Simulation summary

Within r²SCAN+U, Li2NiO2 (P-3m1) is found to have a shear modulus of 83 GPa and a Young's modulus of 206 GPa.
BaScS2 (R-3m, No. 166) was studied in r²SCAN, where its shear modulus equals 43 GPa and its Young's modulus equals 107 GPa.
Lu3Ni2 (C2/m, No. 12) was studied in r²SCAN, where its shear modulus equals 30 GPa and its Young's modulus equals 78 GPa.
Ba4La3H17 (R-3, No. 148) was studied in r²SCAN+rVV10, where its shear modulus equals 25 GPa and its Young's modulus equals 61 GPa.
Within r²SCAN, ScHf4TaSi4 (P4/mnc, No. 128) is found to have a shear modulus of 110 GPa and a Young's modulus of 267 GPa.
Ti6TaC7 (R-3, No. 148) was studied in r²SCAN, where its shear modulus equals 209 GPa and its Young's modulus equals 499 GPa.
Pd4B (Pm, No. 6) was studied in r²SCAN, where its shear modulus equals 51 GPa and its Young's modulus equals 140 GPa.
Within r²SCAN, Tc33Ni9Pd22 (P-6m2) is found to have a shear modulus of 102 GPa and a Young's modulus of 270 GPa.
Within r²SCAN, Co8Ni13B6Sb2 (Fm-3m, No. 225) is found to have a shear modulus of 95 GPa and a Young's modulus of 252 GPa.
Within r²SCAN, Cu2Th3S7 (P63, No. 173) is found to have a shear modulus of 45 GPa and a Young's modulus of 115 GPa.
Within r²SCAN, Mo2Ni3Si Laves phase is found to have a shear modulus of 141 GPa and a Young's modulus of 359 GPa.
Cd7P2O4S6F4 (P-4, No. 81) was studied in r²SCAN+rVV10, where its shear modulus equals 13 GPa and its Young's modulus equals 34 GPa.
Within r²SCAN, Li2Al2TiSi3O12 (P21, No. 4) is found to have a shear modulus of 49 GPa and a Young's modulus of 113 GPa.
Within r²SCAN, Ca3Pd4Pb13 (Pmma, No. 51) is found to have a shear modulus of 15 GPa and a Young's modulus of 41 GPa.
Zr7Ga4C5 (P-3m1) was studied in r²SCAN, where its shear modulus equals 89 GPa and its Young's modulus equals 222 GPa.
Within r²SCAN+rVV10, KW3Te3 (R-3, No. 148) is found to have a shear modulus of 21 GPa and a Young's modulus of 54 GPa.
Within r²SCAN, CsTa9GaTe4 (P4/mmm) is found to have a shear modulus of 30 GPa and a Young's modulus of 76 GPa.
Co4ZnAl3 (Im-3m, No. 229) was studied in r²SCAN, where its shear modulus equals 131 GPa and its Young's modulus equals 322 GPa.
Within r²SCAN, Zn2GaAsS2 (Imm2, No. 44) is found to have a shear modulus of 39 GPa and a Young's modulus of 100 GPa.
Cs4ZnSe3 (P21/m, No. 11) was studied in r²SCAN+rVV10, where its shear modulus equals 6 GPa and its Young's modulus equals 17 GPa.
Within r²SCAN, Ni3Ge2 (P63/mcm, No. 193) is found to have a shear modulus of 63 GPa and a Young's modulus of 168 GPa.
Sn2SbTe (R-3m) was studied in r²SCAN+rVV10, where its shear modulus equals 10 GPa and its Young's modulus equals 28 GPa.
Within r²SCAN+U, CuAl2O4 (P4122) is found to have a shear modulus of 91.7 GPa and a Young's modulus of 241 GPa.
CdPtO2(OH)2 (C2/m) was studied in r²SCAN+rVV10, where its shear modulus equals 28 GPa and its Young's modulus equals 79 GPa.
YBiO4 (P2/c, No. 13) was studied in r²SCAN, where its shear modulus equals 42 GPa and its Young's modulus equals 115 GPa.
Co2MnSc6O12 (I41/amd, No. 141) was studied in r²SCAN+U+rVV10, where its shear modulus equals 72 GPa and its Young's modulus equals 188 GPa.
Hf3TaMo4C8 (P63/mmc) was studied in r²SCAN, where its shear modulus equals 202 GPa and its Young's modulus equals 499 GPa.
Within r²SCAN+U, V3O7 (Pbca) is found to have a shear modulus of 37 GPa and a Young's modulus of 92 GPa.
Within r²SCAN+rVV10, CdZnBe3S5 (P1) is found to have a shear modulus of 45 GPa and a Young's modulus of 115 GPa.
Within r²SCAN+U, monoclinic TiO (C2/m) is found to have a shear modulus of 110 GPa and a Young's modulus of 274 GPa.
Within r²SCAN, Nd2Ti3O9 (P-3c1) is found to have a shear modulus of 93 GPa and a Young's modulus of 240 GPa.
Within r²SCAN, ZnAlON (Pmn21) is found to have a shear modulus of 72 GPa and a Young's modulus of 188 GPa.